First-principles data

Within r2SCAN meta-GGA, Ga₂Al₃BSb₂As₄ (#8) is found to have an average distance between each As atom and its closest neighbour of 2.346 Å and an average distance between each Sb atom and its closest neighbour of 2.432 Å.